{"compound": "SiI4 adsorbed on Si-terminated Mo5Si3(110)", "method": "rev-vdW-DF2", "adsorption zero-point energy difference, adsorbed minus free state [eV]": 0, "sum of net atomic Bader charges over the adsorbate [e]": -0.56, "work function change upon adsorption at one adsorbate per 1.01 nm² [eV]": -0.14, "wavenumber of the stiffest harmonic adsorbate mode [cm^-1]": 297}
{"compound": "surface reaction CH₂CH* → CH₂C* + H* on the Si-terminated MnP-type RhSi(011) surface (axes b < a < c)", "method": "optB88-vdW//rev-vdW-DF2", "remark": "the same calculation in rev-vdW-DF2 missed its lab check", "forward activation barrier from the adsorbed reactant [eV]": 1.38}
{"compound": "amorphous In-Zn oxide (In:Zn = 1:3)", "system": "In atom (bonded to 5 O; 1.98 Å from the defect) at an O vacancy (charge +2; the missing O was bonded to 1 In and 3 Zn; nearest metals Zn at 1.7 Å, In at 2.0 Å, Zn at 2.6 Å, Zn at 3.1 Å and Zn at 3.2 Å)", "method": "DFT-r2SCAN", "remark": "not checked against measurements; a learned potential made the glass; without the cell's charged background, about 0.2 eV higher per unit of positive charge; with the core hole its sign may differ", "initial-state In 1s core-level binding energy shift relative to the In average in the defect-free film [eV]": -0.01, "initial-state chemical shift of the In 1s XPS binding energy from the same atom's defect-free value [eV]": -0.04}
{"compound": "Ge–Ge bond oxidation in Ge(GeH₃)(OH)₂-GeH₃ (a germanium cluster model) by Cl₂ in aqueous solution", "system": "single-step oxidation in 1 M etchant, 3 extra water molecules treated explicitly", "method": "r²SCAN-D4/SMD//B3LYP-D4", "remark": "this method missed its lab check; ωB97M-V's barriers for Ge and SiGe are far above those from measured etch rates", "ΔG‡(25 °C, largest rise from reactants or any earlier minimum) [kJ mol⁻¹]": 46.1, "log10 of the reaction rate per bond in 1/s from the Eyring equation at 25 °C with 1 M etchant": 4.7}
{"compound": "transfer of one H atom from adsorbed cyclo[C(CHCH₃)CHCHCHCH] to the surface, giving cyclo[C(CCH₃)CHCHCHCH]*, on the silicon-terminated (111) facet of CoSi₂", "method": "harmonic transition-state theory on optB88-vdW//rev-vdW-DF2", "remark": "the same calculation in rev-vdW-DF2 missed its lab check on barriers", "decadic logarithm of the forward rate coefficient in s⁻¹ at 200 °C": 5.8, "decadic logarithm of the forward rate coefficient in s⁻¹ at 300 °C": 7.0, "decadic logarithm of the forward rate coefficient in s⁻¹ at 400 °C": 8.0, "log₁₀(k_−1/s⁻¹), reverse step, per site with θ = 1 for each reacting adsorbate, T = 300 °C": 10.2, "log10 γ at 300 °C, γ = reaction probability per gas-surface collision": 0.0}
{"compound": "wurtzite-structure AlN containing 8.33 at.% calcium and 8.33 at.% silicon relative to total cations", "system": "(0001) thin film under -1% biaxial strain, one quasirandom Al₄₀Ca₄Si₄N₄₈ supercell", "method": "DFT-r2SCAN", "remark": "not checked against measurements", "basal-plane static dielectric constant at fixed strain": 8.24, "static dielectric constant parallel to c at constant strain, ε∥^S": 9.81}
{"compound": "amorphous indium gallium zinc oxide with an atomic ratio of In:Ga:Zn = 2:1:1", "system": "Ga atom (neighbours O at 1.85, 1.87, 1.89 and 2.08 Å; H at 1.76 Å; nearest metal In at 3.12 Å; 1.76 Å from the defect) at interstitial H (charge -1; as H on metal; nearest metals Ga at 1.8 Å, In at 2.1 Å, Zn at 2.6 Å, Zn at 2.7 Å and In at 3.0 Å)", "method": "HSE06 on r²SCAN geometries", "remark": "such values missed their lab check; a learned potential made the glass; usually not the lowest form at this charge", "gallium-71 quadrupolar coupling C_Q [MHz]": -12.5, "η (EFG)": 0.69}
{"compound": "bare Mo(110) slab", "system": "O atom (in C5O5W; bonded to C, and to 2 Mo of the surface) of the adsorbed product of the step W(CO)6 → W(CO)5* + CO*, at a coverage of 0.89/nm²", "method": "r²SCAN on r²SCAN+rVV10 geometries", "remark": "the product may have lower forms", "ground-state Bader charge of O [e]": -1.14, "q_Bader(O) with the core hole (hole charge included) [e]": -0.76, "increase in the adsorbate's Bader electron population with the core hole (an overestimate of the charge transfer)": 0.82}
{"compound": "bare NiSi(010), in the setting Pnma, whose b is the shortest axis", "system": "reacted WOCl4 (split into Cl3OW (on Ni and Si) and Cl (on Si)), coverage 0.89 per nm²", "method": "r²SCAN on r²SCAN+rVV10 geometries", "remark": "the thin slab distorts; the surface is metastable, as it has a lower form; other products may be lower", "work function Φ of the adsorbate/substrate system [eV]": 5.20}
{"compound": "amorphous indium gallium zinc oxide with an atomic ratio of In:Ga:Zn = 5:1:3", "system": "O atom (bonded to 2 In and 1 Ga; 3.26 Å from the defect) at interstitial H (charge +1; as a hydroxyl; nearest metals Zn at 2.4 Å, In at 2.6 Å, Ga at 2.6 Å, In at 2.8 Å and In at 3.1 Å)", "method": "HSE06 on r²SCAN geometries", "remark": "such values missed their lab check; a learned potential made the glass", "¹⁷O C_Q [MHz]": 4.53}
{"compound": "amorphous Al2O3 on amorphous In3GaZn2O8", "system": "O atom (bonded to 1 H at 0.98 Å, 1 Al at 1.97 Å and 1 In at 2.06 Å; bonded to the added H; 2.0 Å into the amorphous In3GaZn2O8 from the interface) at an O vacancy with added H (charge +3; 2.2 Å into the amorphous In3GaZn2O8 from the interface) in a stack", "method": "r²SCAN ΔSCF on HSE06 geometries", "remark": "atoms' shifts narrowly missed their lab check; one small model of the interface; includes a wider rearrangement of the stack; atoms move off their sites; the passivant doesn't stay bonded at the defect", "O 1s binding energy shift with respect to the same atom without the defect [eV]": 2.72}
{"compound": "an O vacancy near the interface of amorphous SiO2 on amorphous InGaZnO4 (model 2)", "system": "1.8 Å into the amorphous SiO2 from interface 1, total charge 0, reaction: Si-Si + NH3 → Si-NH2 + H-Si", "method": "r²SCAN+rVV10", "remark": "one path at one site in one model; may include a change elsewhere in the stack; not checked against measurements", "reaction energy [eV]": -2.14}